Computed values

Cd2 Li4 Pd1 Sn1 (#123)
functional: MACE-MPA-0 (machine-learned potential)
energy of mixing from Li2CdPd and Li2CdSn in the Fm-3m structure: 9.664 meV/atom